BaSrIn (space group C2/m) by DFT (r2SCAN) -> nearest neighbours (In–In) 3.07 Å, nearest neighbours (Sr–In) 3.41 Å, nearest neighbours (Ba–In) 3.59 Å
KCo2S2 (space group I4/mmm) by DFT (r2SCAN) -> nearest neighbours (Co–S) 2.33 Å, nearest neighbours (K–S) 3.27 Å
Sc2ZrAl (space group P4/mmm) by DFT (r2SCAN) -> nearest neighbours (Sc–Al) 2.96 Å, nearest neighbours (Sc–Zr) 3.20 Å
MgCrRh2 (space group P4/mmm) by DFT (r2SCAN) -> nearest neighbours (Cr–Rh) 2.64 Å, nearest neighbours (Mg–Rh) 2.64 Å
SrScRh4 (space group F-43m) by DFT (r2SCAN) -> nearest neighbours (Rh–Rh) 2.64 Å, nearest neighbours (Sc–Rh) 3.10 Å, nearest neighbours (Sr–Rh) 3.11 Å
LiPbYCl6 (space group P-31c) by r2SCAN+rVV10 -> nearest neighbours (Li–Cl) 2.56 Å, nearest neighbours (Y–Cl) 2.64 Å, nearest neighbours (Pb–Cl) 2.89 Å
MgPt3O8 (space group R-3m) by r2SCAN+rVV10 -> nearest neighbours (Pt–O) 1.97 Å, nearest neighbours (Mg–O) 2.10 Å
Co21Sn2B6 (space group Fm-3m) by DFT (r2SCAN) -> nearest neighbours (Co–B) 2.07 Å, nearest neighbours (Co–Co) 2.37 Å, nearest neighbours (Co–Sn) 2.47 Å
C10H22Cl4N2Pd (space group P2_1/c) by r2SCAN+rVV10 -> nearest neighbours (N–H) 1.03 Å, nearest neighbours (H–C) 1.09 Å, nearest neighbours (H–Cl) 2.21 Å, nearest neighbours (Pd–Cl) 2.31 Å
AmTaF7 (space group P2_1/m) by DFT (r2SCAN) -> nearest neighbours (Ta–F) 1.93 Å, nearest neighbours (Am–F) 2.48 Å
TaNb3(PO4)6 (space group R3) by DFT (r2SCAN) -> nearest neighbours (P–O) 1.52 Å, nearest neighbours (Ta–O) 1.95 Å, nearest neighbours (Nb–O) 1.97 Å
Bi6Ti3WO18 (space group P1) by DFT (r2SCAN) -> nearest neighbours (Ti–O) 1.76 Å, nearest neighbours (W–O) 1.82 Å, nearest neighbours (Bi–O) 2.18 Å